First-principles data

A neutral carbon vacancy (VC) in Zr3CN (#161) (30-atom cell) was studied in DFT (LDA), where its density of states within about 0.4 eV of the Fermi level equals 0.662 states/eV per atom.
The (110) surface plane of cubic Li3Sb (13.9 Å film) was studied in optB88-vdW, where its ionization potential equals 4.07 eV. Experiment gives Li3Sb (α, Na3As type, P63/mmc) an ionisation energy of 3.9 eV (photoemissive threshold).
Within AM05, the (100) surface of ZrCuSi2 (P4/nmm) (7.3 Å film) is found to have a density of states within about 0.2 eV of the Fermi level of 0.567 states/eV per atom.
Ge4S2SeTe (#6) was studied in rev-vdW-DF2, where its volume equals 23.5 Å³ per atom.
Within DFT-r2SCAN, Ta substituting for Mo in Na2MoO4 (Fd-3m) (1 in 8) is found to have a net spin moment of the cell of 1 μB and a largest spin moment on one atom of 0.202 μB.
Within DFT-r2SCAN, the (100) surface plane of Hf3Ge2 (#127) (14.2 Å film) (remark: doubtful: it includes the strain energy of another functional's geometry) is found to have a surface energy of 2.30 J/m².
The (100) surface plane of Ta2W2CN3 (#44) (4.4 Å film) was studied in DFT-r2SCAN, where its surface energy equals 3.28 J/m².
Within DFT-PBEsol, CaMgTe2 (#156) is found to have a calculated smallest direct gap of 2.299 eV.
Within DFT (LDA), the (0001) surface of La3Sc (P63/mmc) (11.3 Å film) is found to have a surface energy of 0.97 J/m².
Aluminum on the zinc site (AlZn) in Li2CdZnP2 (#160) (under +2% of biaxial strain in the (0001) plane ({111} on the underlying cubic axes), 1 in 4) was studied in r2SCAN+rVV10 (remark: doubtful: it includes the strain energy of another functional's geometry), where its substitution energy equals 0.85 eV.
Lanthanum on the yttrium site (LaY) in YB6 (#221) (1 in 4) was studied in DFT (LDA), where its density of states within about 0.4 eV of the Fermi level equals 0.119 states/eV per atom.
Within PET-MAD-S 1.6 (machine-learned potential), Al5P3As2 (#44) is found to have a volume of 21.4 Å³ per atom.
Within DFT-PBEsol, the (100) surface plane of LiFeP (#129) (9.1 Å film) (remark: doubtful) is found to have a density of states within about 0.2 eV of the Fermi level of 0.686 states/eV per atom.
Within DFT-HSE06, the (100) surface plane of Mg2SnSiN4 (#82) (4.7 Å film) is found to have a calculated band gap of 1.83 eV.
Within PBE+D3(BJ), a 2D sheet of BiSbTe3 (#10) (1 layer) is found to have a cleavage energy of 0.45 J/m².
Within DFT (LDA), a 2D sheet of Pt3Se4S2 (#146) (2 layers) (remark: doubtful) is found to have an electron affinity of 4.59 eV.
Within LAK, ZrTi3Co4Sb4 (#215) (remark: doubtful: it includes the strain energy of another functional's geometry) is found to have an energy of formation of -0.49 eV per atom.
In6AlGaTe8 (#38) was studied in DFT-PBE, where its energy of formation equals -0.31 eV per atom.
The (010) surface plane of Al6AsP2Sb3 (#8) (18.6 Å film) was studied in DFT-PBE (remark: doubtful: it includes the strain energy of another functional's geometry), where its surface energy equals 0.56 J/m².
The (11-20) surface of In3AlN4 (P3m1) (8.6 Å film) was studied in DFT-PBE (remark: doubtful: it includes the strain energy of another functional's geometry), where its surface energy equals 1.18 J/m².
A neutral cadmium-on-tellurium antisite (CdTe) (next to 3 Ni and 3 Ti) in a sheet of CdNiTiTe4 (28-atom cell) was studied in DFT (LDA) (remark: doubtful), where its net spin moment of the cell equals 0.001 μB and its largest spin moment on one atom equals 0.001 μB.
Zr2CS MAX phase was studied in DFT-r2SCAN, where its density of states within about 0.4 eV of the Fermi level equals 0.231 states/eV per atom.
Within DFT-PBE, In4AlSb5 (I-4) is found to have a lattice constant a of 10.35 Å, a lattice constant c of 6.553 Å, a density of 5.177 g/cm³, a mean distance to the nearest neighbour of 2.786 Å and a mean distance from Sb to its 4 nearest neighbours of 2.838 Å.
The (010) surface plane of IrPtSi2 (#11) (5.3 Å film) was studied in DFT-PBEsol, where its work function equals 4.90 eV.